When the reaction In(CH3)3(g) + H* → In(CH3)2* + CH4(g) (exchange with a surface group; the molecule's C atom bonds to the surface group's H atom, and the rest of the molecule stays on the surface) at a surface P atom on H-covered 2×2 In0.5Ga0.5P(001) surface (1.28 nm² periodic cell with one H atom on every dimer) is calculated with transition-state theory on ωB97M-V//r2SCAN+rVV10 (remark: not checked against measurements; one random arrangement of the alloy), the log10 of the rate of crossing the barrier in s⁻¹ (from the gas at 1 Torr, per free site, 400 °C) is -0.6, the log10 of the rate of crossing the barrier in s⁻¹ (from the gas at 1 Torr, per free site, 550 °C) is -0.4, the log10 of the rate of crossing the barrier in s⁻¹ (from the gas at 1 Torr, per free site, 700 °C) is -0.3, the log10 of the rate constant of crossing the barrier in s⁻¹ (from the adsorbed state, 400 °C) is 4.4, the log10 of the rate constant of crossing the barrier in s⁻¹ (from the adsorbed state, 550 °C) is 5.9 and the log10 of the rate constant of crossing the barrier in s⁻¹ (from the adsorbed state, 700 °C) is 6.9. We ran transition-state theory on r2SCAN+rVV10 on the reaction O-GaMe2* + H2O → O-GaMe(OH)* + CH4 (co-reactant's ligand exchange; following O-H* + GaMe3 → O-GaMe2* + CH4; the grafted Ga is bonded to one O and one OH of the surface) on α-cristobalite SiO2(101) with 4.9 single silanols per nm² (1.63 nm² cell) (remark: this method missed its lab check on barriers) and found that its log10 of the rate of crossing the barrier in s⁻¹ (from the gas at 1 Torr, per free site, 200 °C) is -0.8, its log10 of the rate of crossing the barrier in s⁻¹ (from the gas at 1 Torr, per free site, 300 °C) is -0.5, its log10 of the rate of crossing the barrier in s⁻¹ (from the gas at 1 Torr, per free site, 400 °C) is -0.2, its log10 of the rate constant of crossing the barrier in s⁻¹ (from the adsorbed state, 100 °C) is -2.1, its log10 of the rate constant of crossing the barrier in s⁻¹ (from the adsorbed state, 200 °C) is 0.8 and its log10 of the rate constant of crossing the barrier in s⁻¹ (from the adsorbed state, 300 °C) is 2.6. When the etch step (*Si)2CF2 + HF(g) → (*Si)CHF2 + *SiF (HF breaking the C-Si back bond; once the site has reacted with 1 F2; C in place of the reacting Si atom) on Si(100)-(2×1), with one F on each dimer atom (1.18 nm² cell) is calculated with transition-state theory on r2SCAN+rVV10 (remark: this method missed its lab check on barriers), the log10 of the rate of crossing the barrier in s⁻¹ (from the gas at 1 Torr, per free site, 25 °C) is -25.3, the log10 of the rate of crossing the barrier in s⁻¹ (from the gas at 1 Torr, per free site, 250 °C) is -13.1, the log10 of the rate of crossing the barrier in s⁻¹ (from the gas at 1 Torr, per free site, 600 °C) is -6.6, the log10 of the rate constant of crossing the barrier in s⁻¹ (from the adsorbed state, 25 °C) is -21.1, the log10 of the rate constant of crossing the barrier in s⁻¹ (from the adsorbed state, 250 °C) is -6.7 and the log10 of the rate constant of crossing the barrier in s⁻¹ (from the adsorbed state, 600 °C) is 0.9. We ran transition-state theory on HSE06-D3(BJ)//r2SCAN+rVV10 on the reaction Ge2H6(g) + Cl* → GeH3* + GeH3Cl(g) (exchange with a surface group; the two bonds swap partners) at a surface Ge atom next to Ge on Cl/Si(001)-(2×1) (surface cell area 2.36 nm²) (remark: not checked against measurements) and found that its log10 of the rate of crossing the barrier in s⁻¹ (from the gas at 1 Torr, per free site, 400 °C) is -12.7, its log10 of the rate of crossing the barrier in s⁻¹ (from the gas at 1 Torr, per free site, 600 °C) is -9.4, its log10 of the rate of crossing the barrier in s⁻¹ (from the gas at 1 Torr, per free site, 800 °C) is -7.3, its log10 of the rate of crossing the barrier in s⁻¹ (from the gas at 1 Torr, per free site, 1000 °C) is -5.9, its log10 of the rate constant of crossing the barrier in s⁻¹ (from the adsorbed state, 400 °C) is -4.4 and its log10 of the rate constant of crossing the barrier in s⁻¹ (from the adsorbed state, 600 °C) is -0.9. When the reaction SiH2(g) + CH3* → CH2(SiH3)* (insertion in a surface bond) at a surface C atom at a step's edge on otherwise H-covered 4H-SiC(0001) with bilayer steps (a neighbouring C bears H, 2.62 nm² cell) is calculated with transition-state theory on rev-vdW-DF2//r2SCAN+rVV10 (remark: not checked against measurements; a structure isn't fully relaxed), the log10 of the rate of crossing the barrier in s⁻¹ (from the gas at 1 Torr, per free site, 1100 °C) is 1.2, the log10 of the rate of crossing the barrier in s⁻¹ (from the gas at 1 Torr, per free site, 1350 °C) is 1.5 and the log10 of the rate of crossing the barrier in s⁻¹ (from the gas at 1 Torr, per free site, 1600 °C) is 1.8. We ran transition-state theory on r2SCAN+rVV10 on the reaction O-MoF5* + H2O → O-MoF4(OH)* + HF (co-reactant's ligand exchange; following O-H* + MoF6 → O-MoF5* + HF; the grafted Mo is bonded to one O of the surface) on hydroxylated α-Al2O3(0001), with 15.3 bridging OH per nm² (1.37 nm² cell) (remark: this method missed its lab check on barriers; the saddle may be that of another motion) and found that its log10 of the rate of crossing the barrier in s⁻¹ (from the gas at 1 Torr, per free site, 100 °C) is -0.1, its log10 of the rate of crossing the barrier in s⁻¹ (from the gas at 1 Torr, per free site, 200 °C) is -0.2, its log10 of the rate of crossing the barrier in s⁻¹ (from the gas at 1 Torr, per free site, 300 °C) is -0.3, its log10 of the rate of crossing the barrier in s⁻¹ (from the gas at 1 Torr, per free site, 400 °C) is -0.3, its log10 of the rate constant of crossing the barrier in s⁻¹ (from the adsorbed state, 100 °C) is 1.6 and its log10 of the rate constant of crossing the barrier in s⁻¹ (from the adsorbed state, 200 °C) is 3.3. We ran transition-state theory on RPBE//r2SCAN+rVV10 on the reaction SiH4(g) + Cl* → H* + SiH3Cl(g) (exchange with a surface group; the two bonds swap partners) at a surface Si atom on Si0.75Ge0.25(001) 2×1, Cl-covered, strained to Si, −1.0% (surface cell area 2.36 nm²) (remark: not checked against measurements; one random arrangement of the alloy) and found that its log10 of the rate of crossing the barrier in s⁻¹ (from the gas at 1 Torr, per free site, 400 °C) is -13.3, its log10 of the rate of crossing the barrier in s⁻¹ (from the gas at 1 Torr, per free site, 600 °C) is -9.5, its log10 of the rate of crossing the barrier in s⁻¹ (from the gas at 1 Torr, per free site, 800 °C) is -7.1 and its log10 of the rate of crossing the barrier in s⁻¹ (from the gas at 1 Torr, per free site, 1000 °C) is -5.4. When the reaction Al(CH3)3(g) → Al(CH3)2* + CH3* (dissociative adsorption) at the two atoms of one dimer (bare As and bare As) on clean β2(2×4) reconstruction of GaAs(001) (top-layer dimer, 2.55 nm² cell) is calculated with transition-state theory on RPBE//r2SCAN+rVV10 (remark: r2SCAN+rVV10 missed its lab check on barriers; a higher saddle may lie on the way), the log10 of the rate of crossing the barrier in s⁻¹ (from the gas at 1 Torr, per free site, 400 °C) is -11.6, the log10 of the rate of crossing the barrier in s⁻¹ (from the gas at 1 Torr, per free site, 550 °C) is -9.3 and the log10 of the rate of crossing the barrier in s⁻¹ (from the gas at 1 Torr, per free site, 700 °C) is -7.7.